According to optB88-vdW, Mo2S6V [No. 12] (remark: doubtful: it includes the strain energy of another functional's geometry) has a ΔEf of -1.09 eV atom⁻¹.